When SnMoS2Se2 (space group P-6m2) is calculated with r²SCAN+rVV10, the volume is 22 Å³/atom.
We ran DFT-PBEsol on CsLaSeTe (space group R3m) and found that its electron effective mass is 0.54 m_e.